DFT-PBEsol predicts that the band of the O-H stretch of weakly hydrogen-bonded OH bonded to Si (the higher in wavenumber of 2 such; 2 modes per cell) at the reacting site before the step O-SiMe3* + WF6 → O-WF5* + SiMe3F (earlier: SiMe3(NMe2) binds at O-H and loses NMe2 as HNMe2) on OH-terminated α-cristobalite SiO<sub>2</sub>(101) with 4.9 single Si-OH groups per nm² (1.6 nm² cell) (remark: not checked against measurements; rough, from few k-points) has an infrared intensity (per cell, summed over both in-plane directions) of 890 km/mol.
rev-vdW-DF2 predicts that the band of the Ru-O stretch of O bonded to Ru (one mode per cell) at the reacting site after the step RuO4 → RuO3* + O* on adsorbate-free Ir(111) (1.0 nm² cell) (remark: not checked against measurements; the product may have lower forms) has an infrared intensity (per cell, field normal to the surface) of 67 km/mol.
DFT-PBEsol gives the band of the bend of OH bonded to two Hf (the 2nd highest in wavenumber of 7 such; one mode per cell) at the reacting site after the step O-HfCl3* + H2O → O-HfCl2(OH)* + HCl (earlier: HfCl4 binds at O-H and loses Cl as HCl) on amorphous HfO<sub>2</sub> surface carrying 6.7 × 10¹⁴ OH/cm² (1.2 nm² cell) (remark: not checked against measurements; one small patch, and a learned potential made the glass; the product may have lower forms; rough, from few k-points) an infrared intensity (per cell, summed over both in-plane directions) of 130 km/mol.
DFT-PBEsol predicts that the band of the bend of SiH bonded to two C and Si (the higher in wavenumber of 2 such; one mode per cell) beside the reacting site before the step C2H2(g) → C2H2* (at the two atoms of one dimer (bare Si and bare Si)) on otherwise hydrogen-covered 3C-SiC(001)-2×1 (1.5 nm² cell) (remark: not checked against measurements; less sure, as it couples to atoms that were held) has an infrared intensity (per cell, field normal to the surface) of 0.0 km/mol.
DFT-PBEsol predicts that the band of the umbrella of GeH3 bonded to Ge (one mode per cell) at the reacting site after the step Ge2H6(g) → Ge2H5* + H* (at the two atoms of one dimer (bare Si and bare Ge)) on otherwise hydrogen-saturated 2×1 silicon (001) surface (2.4 nm² cell) (remark: not checked against measurements; the product may have lower forms) has an infrared intensity (per cell, field normal to the surface) of 1.5 km/mol.
DFT-PBEsol gives the band of the symmetric Ru-Al stretch of Al bonded to C, O and three Ru (mixed with the skeletal bend at Al bonded to C, O and three Ru; motion of the slab's own bonds; one mode per cell) at the reacting site after the step AlMe2(OiPr) → AlMe(OiPr)* + Me* on adsorbate-free Ru(0001) (1.0 nm² cell) (remark: not checked against measurements; the product may have lower forms) an infrared intensity (per cell, field normal to the surface) of 4.6 km/mol.
DFT-PBEsol predicts that the band of the Al-O stretch of OH bonded to Al (one mode per cell) at the reacting site before the step O-H* + SiMe3(NMe2) → O-SiMe3* + HNMe2 on amorphous Al<sub>2</sub>O<sub>3</sub> surface carrying 7.2 × 10¹⁴ OH/cm² (1.1 nm² cell) (remark: not checked against measurements; one small patch, and a learned potential made the glass) has an infrared intensity (per cell, field normal to the surface) of 29 km/mol.
r2SCAN+rVV10 predicts that the band of the bend of OH bonded to Ga and In (one mode per cell) at the reacting site before the step O-H* + SiH3(NiPr2) → O-SiH3* + HNiPr2 on amorphous InGaZnO4 with 6.9 OH per nm² (1.2 nm² cell) (remark: not checked against measurements; one small patch, and a learned potential made the glass) has an infrared intensity (per cell, field normal to the surface) of 8.1 km/mol.
rev-vdW-DF2 gives the band of the wag of NH2 bonded to Si (mixed with the motion of the slab's own bonds; 6 modes per cell) at the reacting site before the step N-H* + HfCl4 → N-HfCl3* + HCl on NH<sub>2</sub>/NH-terminated β-Si<sub>3</sub>N<sub>4</sub>(10-10) (4.5 NH<sub>2</sub> nm⁻², 4.5 NH nm⁻²) (1.3 nm² cell) (remark: not checked against measurements; less sure, as it couples to atoms that were held) an infrared intensity (per cell, field normal to the surface) of 180 km/mol.
rev-vdW-DF2 gives the band of the antisymmetric N-C stretch of CH3 bonded to N (mixed with the rock of CH3 bonded to N; one mode per cell) at the reacting site after the step SiMe3(NMe2) → SiMe3* + NMe2* on W(110), with half a layer of O in threefold hollows (2×1) (1.1 nm² cell) (remark: not checked against measurements; the product may have lower forms) an infrared intensity (per cell, field normal to the surface) of 0.1 km/mol.
DFT-PBEsol predicts that the band of the skeletal bend at Si bonded to three C and three Mo (mixed with the Mo-C stretch of CH3 bonded to Mo and Si; symmetric Mo-Si stretch of Si bonded to three C and three Mo; one mode per cell) at the reacting site after the step SiMe3(NMe2) → SiMe3* + NMe2* on adsorbate-free Mo(110) (1.1 nm² cell) (remark: not checked against measurements; the product may have lower forms) has an infrared intensity (per cell, field normal to the surface) of 3.7 km/mol.
rev-vdW-DF2 predicts that the band of the rock of SH2 bonded to Zn (mixed with the wag of SH2 bonded to Zn; the lower in wavenumber of 2 such; one mode per cell) at the reacting site after the step S-H* + HfCl4 → S-HfCl3* + HCl on zinc-blende ZnS(110), with one H2S for each top Zn, a third of them split into SH and H (1.2 nm² cell) (remark: not checked against measurements; the product may have lower forms) has an infrared intensity (per cell, field normal to the surface) of 0.0 km/mol.
DFT-PBEsol predicts that the band of the Al-N stretch of NH2 bonded to Al (mixed with the motion of the slab's own bonds; rock of NH2 bonded to Al; 4 modes per cell) at the reacting site before the step N-H* + Hf(NMe2)4 → N-Hf(NMe2)3* + HNMe2 on AlN(10-10) with 1 ML NH<sub>2</sub> atop surface Al and 1 ML H atop surface N (one per site) (0.9 nm² cell) (remark: not checked against measurements) has an infrared intensity (per cell, field normal to the surface) of 4.2 km/mol.